formula  space group  method  remark  mean electron mass [m_e]
KCuTe  #63  DFT-HSE06  doubtful: the cell isn't fully relaxed  0.52